Simulation summary

crystal; system; functional; average distance from manganese to the coordinated carboxyl oxygen [Å]; average distance from manganese to the coordinated amino nitrogen [Å]; mean bond length ⟨Mn–Ow⟩ [Å]; number of solute–H···OH₂ hydrogen bonds to the outer waters; number of H-bonds accepted by the solute from the outer waters
aqueous-phase [Mn(C2H4NO2)2(H2O)2]; "octahedral, sextet, ligand bound by 2 amine N and 2 carboxyl O; ligand, in any protonation state: glycinate"; B3LYP-D4/C-PCM with 12 explicit outer waters; 2.204; 2.253; 2.252; 7; 7